Compound & Case & Functional & Remark & ¹⁷O QCC (C_Q) [MHz] \\
\hline
InGaZnO$_4$ in the amorphous state & O atom (bonded to 2 In and 1 Zn; 3.68 Å from the defect) at an O vacancy (charge 0; the missing O was bonded to 3 In; nearest metals In at 1.7 Å, In at 1.8 Å, In at 2.1 Å, Zn at 3.1 Å and In at 3.2 Å) & HSE06 on r2SCAN geometries & such values missed their lab check; a learned potential made the glass & 3.72 \\